Calculations on antifluorite magnesium silicide (uniaxial strain ε = -1.6% along [111]) with PBE yield a strain-induced change in total energy of 2.044 meV atom⁻¹ and a uniaxial tensile stress (negative in compression) of -1.828 GPa.